| Crystal | System | Functional | Remark | Result |
|---|---|---|---|---|
| B4 AlN with 4.17% P occupancy of the anion site | no applied stress or strain, Al48P2N46 cell, mono-domain | r²SCAN+rVV10 | not checked against measurements | piezoelectric constant e33 1.52 C/m²; piezoelectric constant e31 -0.54 C/m²; piezoelectric constant e15 -0.29 C/m²; piezoelectric constant e31,f of a clamped film -0.96 C/m² |
| C-substituted Pca2₁ HfO2, 3.12% of cation sites | zero stress, single Hf31CO64 SQS, single domain, axis 1 ∥ long axis, axis 3 ∥ P (fluorite reference) | r2SCAN | not checked against measurements | piezoelectric constant e33 -0.97 C/m²; piezoelectric constant e31 -1.68 C/m²; piezoelectric constant e32 -1.31 C/m²; piezoelectric constant e15 -0.28 C/m²; piezoelectric constant e24 0.51 C/m² |
| In-doped wurtzite Ga0.75Sc0.25N with In on 16.7% of cation sites | 0 GPa, Ga28Sc12In8N48 quasirandom supercell, single configuration, one polar domain | r²SCAN+rVV10 | not checked against measurements | piezoelectric constant e33 1.51 C/m²; piezoelectric constant e31 -0.55 C/m²; piezoelectric constant e15 -0.30 C/m²; piezoelectric constant e31,f of a clamped film -1.26 C/m² |
| Pca2_1 ZrO2:(Al,Si) with 6.25% Al and 3.12% Si on the cation sublattice and 1.56% charge-compensating V_O on the O sublattice | zero stress, single Zr29Al2SiO63 SQS, single domain, axis 1 ∥ long axis, axis 3 ∥ P (fluorite reference) | HSE06 | not checked against measurements; the polar phase is strongly distorted | piezoelectric constant e33 -1.24 C/m²; piezoelectric constant e31 -1.34 C/m²; piezoelectric constant e32 -1.47 C/m²; piezoelectric constant e15 -0.31 C/m²; piezoelectric constant e24 0.80 C/m² |
| (Be, Ti)-codoped w-GaN with Be on 8.33% and Ti on 8.33% of cation sites | 0 GPa, Ga40Be4Ti4N48 quasirandom supercell, single configuration, one polar domain | LDA | not checked against measurements | piezoelectric constant e33 0.84 C/m²; piezoelectric constant e31 -0.40 C/m²; piezoelectric constant e15 -0.24 C/m²; piezoelectric constant e31,f of a clamped film -0.64 C/m² |
| polar orthorhombic (Pca21) ZrO2 with Lu on 3.12% of the cation sites and Ta on 3.12% of the cation sites | zero stress, single Zr30LuTaO64 SQS, single domain, axis 1 ∥ long axis, axis 3 ∥ P (fluorite reference) | r2SCAN | not checked against measurements | piezoelectric constant e33 -1.49 C/m²; piezoelectric constant e31 -2.05 C/m²; piezoelectric constant e32 -1.88 C/m²; piezoelectric constant e15 -0.32 C/m²; piezoelectric constant e24 0.74 C/m² |
| polar orthorhombic (Pca21) Hf0.5Zr0.5O2 with Al on 6.25% of the cation sites, compensating vacancies on 1.56% of the O sites and uncompensated vacancies on 1.56% of the O sites | stress-free, one quasi-random Hf15Zr15Al2O62 cell, single domain, axis 1 the long one and 3 along the polarization as counted from fluorite | HSE06 | not checked against measurements | piezoelectric constant e33 -1.22 C/m²; piezoelectric constant e31 -1.83 C/m²; piezoelectric constant e32 -1.35 C/m²; piezoelectric constant e15 -0.39 C/m²; piezoelectric constant e24 0.78 C/m² |
| polar orthorhombic (Pca21) ZrO2 with Lu on 6.25% of the cation sites and compensating vacancies on 1.56% of the O sites | Zr30Lu2O63 SQS (one configuration), (111) film, in-plane strain 0% biaxial, single domain, long axis labelled 1, polarization axis labelled 3 with its sense taken from the fluorite parent | PBEsol | not checked against measurements | piezoelectric constant e33 -1.26 C/m²; piezoelectric constant e31 -1.15 C/m²; piezoelectric constant e32 -1.58 C/m²; piezoelectric constant e15 -0.18 C/m²; piezoelectric constant e24 0.77 C/m² |